First-principles data

Ta2SiTe2 [R3m] by r²SCAN+rVV10 => magnetic moment per atom 0.00 Bohr magnetons per atom
silver bromide [P4/nmm, No. 129] by HSE06+D3 => magnetic moment per atom 0.00 Bohr magnetons per atom
orthorhombic sodium amide by r2SCAN => magnetic moment per atom 0.00 Bohr magnetons per atom
CsCuC<sub>4</sub>O<sub>4</sub> [Cm, No. 8] by r2SCAN => magnetic moment per atom 0.00 Bohr magnetons per atom
CsScO<sub>2</sub> [Pna2<sub>1</sub>, No. 33] by r2SCAN => magnetic moment per atom 0.00 Bohr magnetons per atom
BaLuCuSe<sub>3</sub> [Cmcm, No. 63] by PBE => magnetic moment per atom 0.00 Bohr magnetons per atom
Cs<sub>2</sub>HfSe<sub>3</sub> [Cmcm, No. 63] by r²SCAN+rVV10 => magnetic moment per atom 0.00 Bohr magnetons per atom
ZnAsSe<sub>3</sub> [R-3, No. 148] by r²SCAN+rVV10 => magnetic moment per atom 0.00 Bohr magnetons per atom